First-principles data

| Formula | Space group | Theory | Cell volume per atom [Å³ per atom] |
|---|---|---|---|
| Al2NP | No. 160 | PBEsol | 15 |
| TiMnCoPt | No. 47 | MACE-MPA-0 (machine-learned potential) | 14 |
| Pd2AgSb | No. 123 | HSE06 | 17 |
| ScTaS4 | P2/m | LDA | 19 |